r²SCAN predicts that the Pt vacancy on Si-terminated I4/mmm Pt2Si(110) (ideal cut, lowest-energy termination) (remark: not checked against measurements) has a hop-rate prefactor along [-110] (Vineyard, harmonic approximation) of 19 THz and a magnitude of the imaginary phonon frequency at the diffusion saddle point, along [-110] of 2.4 THz. r²SCAN predicts that a single molybdenum atom adsorbed on the Si-terminated (101) facet of C11b-structured MoSi2 (ideal cut, lowest-energy termination) (remark: not checked against measurements; this ideal face wouldn't be stable in equilibrium) has a hop-rate prefactor along [010] (Vineyard, harmonic approximation) of 16 THz and a magnitude of the imaginary phonon frequency at the diffusion saddle point, along [010] of 2.4 THz.